Calculated properties

ordered Ta₀.₅Nb₂.₅Si (space group P4̄m2); PET-MAD-S 1.6 (machine-learned potential); Hill shear modulus 67.94 GPa; VRH Young's modulus 174.9 GPa; highest Gamma-point phonon wavenumber of the calculated cell 273.4 cm-1; ΔH_mix relative to Nb₃Si (Pm3̄n) and Ta₃Si (Pm3̄n) 3.802 meV per atom; Poisson's ratio (Hill) 0.287; polycrystalline longitudinal sound velocity 5.107 km/s
Ge₇C (space group Amm2); PET-MAD-S 1.6 (machine-learned potential); Hill shear modulus 47.66 GPa; VRH Young's modulus 118.6 GPa; Poisson's ratio (Hill) 0.245; Vickers hardness (empirical model) 7.197 GPa; polycrystalline longitudinal sound velocity 5.091 km/s; polycrystalline transverse sound velocity 2.960 km/s
LaRu2Ga2C (space group P4/mmm); HSE06 hybrid DFT; lowest ω_opt(Γ) (< 0 if imaginary) 117.2 cm-1
SrBaTi2N4 (space group P4mm); r2SCAN meta-GGA; lowest ω_opt(Γ) (< 0 if imaginary) 95.66 cm-1; mean phonon thermal conductivity κph at a temperature of 300 K 7.577 W/m·K; phonon thermal conductivity κph in the plane normal to c at 300 K 8.640 W/m·K; κph ∥ c at 300 K 5.452 W/m·K; Tr(κL)/3 at 300 K with zero isotopic mass variance 7.623 W/m·K
Na₃AgI₃Br (space group Pm3̄m); DFT-LDA; calculated band gap 0.62 eV
Ga₂AlNP₂ (space group I4̄m2); PET-OMAD-S+D3(BJ) (machine-learned potential); ΔEf -0.35 eV/atom
Pd2Ni (space group I4/mmm); EAM (force field); Hill shear modulus 49.88 GPa; VRH Young's modulus 136.3 GPa; C11 250.4 GPa; C12 108.2 GPa; C13 152.0 GPa; C33 199.1 GPa
MgTe (space group F-43m), +1.6% biaxial strain in the (001) plane; GLLB-SC; calculated direct band gap 4.328 eV [experiment: unstrained MgTe (zincblende, F-43m): band gap 3.4 eV (direct, low temperature)]